Simulation summary

A neutral nitrogen interstitial in Sc₂ZrGaN (scandium zirconium gallium nitride) (space group P4/mmm) (40-atom cell, from the pure elements) was studied in r²SCAN+SOC (remark: doubtful: it includes the strain energy of another functional's geometry), where its formation energy equals -1.76 eV. Within PBEsol, a neutral yttrium monovacancy in YVN₂ (yttrium vanadium nitride) (space group P6₃/mmc) (32-atom cell, from the pure elements) is found to have a formation energy of 4.26 eV. Within r2SCAN, a neutral Ga vacancy (site 3 of 4) in Ga3AsSb2 (space group Pmm2) (24-atom cell, from the pure elements) (remark: doubtful) is found to have a formation energy of 2.71 eV. Within SevenNet-l3i5 (machine-learned potential), neutral gallium on the antimony site (site 3 of 8) in GaAl₇Sb₈ (gallium aluminum antimonide) (space group Cm) (32-atom cell, from the pure elements) is found to have a formation energy of 0.92 eV. Within PET-MAD-S 1.6 (machine-learned potential), a neutral silver monovacancy (site 3 of 4) in AuAg₄Ga intermetallic (space group Amm2) (36-atom cell, from the pure elements) is found to have a formation energy of 0.62 eV. Within PET-MAD-S 1.6 (machine-learned potential), neutral nitrogen at an interstitial site in Pd₅CuSn₂ intermetallic (space group Pbam) (32-atom cell, from the pure elements) is found to have a formation energy of 2.75 eV. Neutral zirconium on the titanium site in ZrTi₃N (zirconium titanium nitride) (space group Pm3̄m) (40-atom cell, from the pure elements) was studied in HSE06 (remark: doubtful: it includes the strain energy of another functional's geometry), where its formation energy equals 0.15 eV. Neutral tin on the silicon site (next to 1 Ge and 3 Sn) in Sn₃Ge₅Si₄ (space group Cm) (36-atom cell, from the pure elements) was studied in PBEsol, where its formation energy equals 0.29 eV. Within MACE-MPA-0 (machine-learned potential), a neutral palladium monovacancy (site 1 of 7) in Pt₃Pd₁₃ intermetallic (space group Amm2) (32-atom cell, Pd-rich) is found to have a formation energy of 1.33 eV. A neutral F interstitial in IrIn2O6 (space group Pnnm) (36-atom cell, from the pure elements) was studied in SOGGA (remark: doubtful: it includes the strain energy of another functional's geometry), where its formation energy equals -0.47 eV. Within r²SCAN+SOC, neutral rhodium on the niobium site in NbRhPtPd intermetallic (space group I4̄m2) (32-atom cell, from the pure elements) is found to have a formation energy of 2.16 eV. A neutral sulfur monovacancy in a sheet of HfSn₂S₂Se₄ (27-atom cell, from the pure elements) was studied in SCAN+rVV10 (remark: doubtful: it includes the strain energy of another functional's geometry), where its formation energy equals 1.33 eV.